DFT results

the reaction Ru(C6H6)(chd)* → Ru(cyclo[CCHCHCHCHCH])(chd)* + H* on Ru(0001) precovered with 3.8 CO per nm², 1.59 nm² cell, chd: 1,3-cyclohexadiene
functional: harmonic transition-state theory on optB88-vdW//rev-vdW-DF2
remark: the same calculation in rev-vdW-DF2 missed its lab check on clean surfaces' barriers; any barrier to entering the layer is left out
log10 of the reactive sticking probability at 300 °C, assuming no blocking by the layer: 0.0

reaction Cu(hfac)2* → Cu(hfac)* + hfac* on Al-terminated θ-CuAl2(001) precovered with 2.7 CH3 per nm², 1.83 nm² cell, hfac: hexafluoroacetylacetonate
functional: harmonic transition-state theory on rev-vdW-DF2
remark: this method missed its lab check on clean surfaces' barriers; the saddle has no imaginary mode on a rigid slab; the surface itself rearranges; may be too fast, as any rise to the separated fragments isn't counted
log10 of the reactive sticking probability at 300 °C, assuming no blocking by the layer: 0.0

the reaction MoCp(CO)2(NO)* → Mo(cyclo[CCHCHCHCH])(CO)2(NO)* + H* on Mo(110) precovered with 11.4 H per nm², 1.75 nm² cell
functional: harmonic transition-state theory on r2SCAN+rVV10//rev-vdW-DF2
remark: the same calculation in rev-vdW-DF2 missed its lab check on clean surfaces' barriers; the barrier may be too high, as the path starts above the reactants' lowest state; may be too fast, as any rise to the separated fragments isn't counted
log10 of the reactive sticking probability at 300 °C, assuming no blocking by the layer: 0.0

N2H4(ads) → NH2NH(ads) + H(ads) on Rh(111) at a Cl precoverage of 6.0 nm⁻², 1.01 nm² cell
functional: harmonic transition-state theory on rev-vdW-DF2
remark: this method missed its lab check on clean surfaces' barriers; any barrier to entering the layer is left out
log10 of the reactive sticking probability at 300 °C, assuming no blocking by the layer: 0.0

reaction Ir(EtCp)(cod)* → Ir(cyclo[C(CHCH3)CHCHCHCH])(cod)* + H* on Ir(111) precovered with 5.6 NH per nm², 1.61 nm² cell, cod: 1,5-cyclooctadiene
functional: harmonic transition-state theory on RPBE//rev-vdW-DF2
remark: the layer has a lower arrangement that the search missed; the layer rearranges into a lower form than its reference; the search may have missed a lower arrangement of the layer; may be too fast, as any rise to the separated fragments isn't counted
log10 of the reactive sticking probability at 300 °C, assuming no blocking by the layer: -22.2

the reaction Al(EtCp)I2* → AlI2* + (EtCp)* on Al/Co-terminated CoAl(110)
functional: harmonic transition-state theory on rev-vdW-DF2
remark: this method missed its lab check on barriers; the program warned about an electronic state; the barrier may be far too high, as the path may not begin at the reactant's lowest pose
log10 of the reactive sticking coefficient at 300 °C: 0.0

elementary step Mo(CO)6* + * → Mo(CO)5* + CO* on Si-terminated Mo3Si(110)
functional: harmonic transition-state theory on RPBE//rev-vdW-DF2
log10 of the reactive sticking coefficient at 300 °C: -22.4

reaction HCl* → Cl* + H* on Si-terminated CoSi2(111) precovered with 2.0 Co(Cp) per nm², 1.49 nm² cell
functional: harmonic transition-state theory on rev-vdW-DF2
remark: this method missed its lab check on clean surfaces' barriers; the barrier may be too low, as DFT didn't follow the whole path; any barrier to entering the layer is left out
log10 of the reactive sticking probability at 300 °C, assuming no blocking by the layer: 0.0

reaction TiCl4* → TiCl3* + Cl* on Si-terminated C54-TiSi2(111) precovered with 5.9 Cl per nm², 1.36 nm² cell
functional: harmonic transition-state theory on rev-vdW-DF2
remark: this method missed its lab check on clean surfaces' barriers; the surface itself rearranges; may be too fast, as any rise to the separated fragments isn't counted
log10 of the reactive sticking probability at 300 °C, assuming no blocking by the layer: -4.4

surface reaction SiH3Cl(ad) → SiH2Cl(ad) + H(ad) on the Si termination of tetragonal MoSi2(112) in the presence of preadsorbed Si (16.9 atoms per nm²), 1.24 nm² cell
functional: harmonic transition-state theory on r2SCAN+rVV10//rev-vdW-DF2
remark: the same calculation in rev-vdW-DF2 missed its lab check on clean surfaces' barriers; the layer has a lower arrangement that the search missed; the surface itself rearranges; counts from the reactant's rearranged layer
log10 of the reactive sticking coefficient at 300 °C: -3.3

the reaction Al(C2H5)3* → Al(C2H5)2* + C2H5* on Al/Ni-terminated NiAl(110) precovered with 6.4 Cl per nm², 0.94 nm² cell
functional: harmonic transition-state theory on RPBE//rev-vdW-DF2
remark: the layer rearranges into a higher form than its reference, and a lower one may exist; the search may have missed a lower arrangement of the layer; may be too fast, as any rise to the separated fragments isn't counted
log10 of the reactive sticking probability at 300 °C, assuming no blocking by the layer: -20.6

the reaction Ni(CO)4* → Ni(CO)3* + CO* on Ni/Si-terminated NiSi(111) precovered with 2.6 Si per nm², 1.16 nm² cell
functional: harmonic transition-state theory on RPBE//rev-vdW-DF2
remark: only an estimate, as no saddle converged; may be too fast, as any rise to the separated fragments isn't counted
log10 of the reactive sticking coefficient at 300 °C: -16.2